DFT results

Task: estimate the r2SCAN result for CaRhGa4 in Pmma.
Answer: Im ε_inter at ħω = 3 eV 15 and Im ε_inter at ħω = 5 eV 7.9

Q: What does r2SCAN give for HfNb2In in P4/mmm, tetragonal?
A: The Im ε_inter at ħω = 0.5 eV is 56, the Im ε_inter at ħω = 0.75 eV is 62, the Im ε_inter at ħω = 1 eV is 38, the Im ε_inter at ħω = 1.25 eV is 30, the Im ε_inter at ħω = 1.5 eV is 27 and the Im ε_inter at ħω = 2 eV is 23.